Simulation summary

derived from the RPA on formation and cohesion (on PBEsol's orbitals) run on sulvanite VCu3S4 finished: RPA-calculated energy of formation per atom of sulfur = -1.28 eV
PBE+U run on NaMnVO4 (Cc) finished: total magnetic moment per atom = 0.00 μ_B/atom
an optimally tuned hybrid (PBE-based, with a spin-orbit correction) run on Lu2RbCsO4 (P-6m2) finished: calculated smallest vertical gap minus fundamental gap at the optimally tuned hybrid level = 0.36 eV
DFT-r2SCAN run on rhenium trioxide (ReO3) (Pmmm) finished: calculated E_gap = 0.00 eV; vs experimental value: ReO3 (phase not stated): band gap 0 eV (metallic, no gap)
r2SCAN+D4 run on lutetium hydroxide (Lu(OH)3) (R3c) finished: volume per atom = 10.1 Å³/atom
r2SCAN+rVV10 run on PtKCs (P63/mmc) finished: ρ_calc = 6.30 g/cc, E_coh per atom = 2.64 eV per atom
r2SCAN+rVV10 run on VRbCl3 (P63/mmc) finished: ρ_calc = 3.25 g/cc, ΔE vs. competing phases = -46 meV per atom, E_coh per atom = 3.99 eV per atom
r2SCAN+rVV10 run on HfK2I6 (C2/m) finished: ΔHf = -1.34 eV per atom
DFT-r2SCAN run on ReCaO3 (Pnma) finished: total magnetic moment per atom = 0.00 μ_B/atom
DFT-r2SCAN run on Mn2LiF6 (C2/c) finished: ΔHf = -2.95 eV per atom
DFT-PBE run on LiF3 (R-3m) finished: total magnetic moment per atom = 0.00 μ_B/atom
DFT-r2SCAN run on LaRe2B2 (Fddd) finished: N_B,p(EF) = 0.046 per eV per atom of any kind
DFT-r2SCAN run on Ca3P3N7 (P2/c) finished: volume per atom = 12.3 Å³/atom
r2SCAN+U run on Cs5Co3O8 (I-4) (remark: the magnetic order is undecided) finished: maximum magnetic moment on an individual atom = 2.88 μ_B, magnetic polarization J = 0.21 T, energetic preference for ferromagnetism over the lowest-lying alternative ordering = -240.8 meV per magnetic atom
derived from G0W0 with the Bethe-Salpeter equation (from r2SCAN) run on Rb2SnO3 (Cmcm) finished: calculated absolute difference between the optical band gap and 3.9 eV = 0.29 eV
r2SCAN+rVV10 run on Cs2NiFeO4 (Cm) finished: calculated E_gap = 1.04 eV